Mg2SnO2Se2 in Cm by PBEsol (remark: doubtful: the gap is so narrow that the bands may be inverted) -> electron effective mass 0.22 electron masses
GeSb2Se2Te2 in R3m by r2SCAN+rVV10 (remark: doubtful) -> electron effective mass 0.13 electron masses